Compound & Symmetry & Functional & Result \\
\hline
Sc4P3S & Cmmm & DFT (r2SCAN) & unscreened Drude plasma frequency ħω_p 4.10 eV; energy of the lowest-lying plasmon 18.18 eV; absorptance averaged over the solar spectrum in the opaque limit 61 %; daylight transmittance of a 10 nm film 41 %; bandwidth of hyperbolic dispersion 0.00 eV; average interband dielectric loss factor ε″ over the 800–2500 nm band 2.8 \\
YZr4Rh5 & P4/mmm & DFT (r2SCAN) & unscreened Drude plasma frequency ħω_p 4.85 eV; minimum Drude plasma frequency over polarization directions 2.81 eV; energy of the lowest-lying plasmon 11.47 eV; plasmonic quality factor −ε_1/ε_2 at 633 nm 0.15; absorptance averaged over the solar spectrum in the opaque limit 42 %; daylight transmittance of a 10 nm film 39 % \\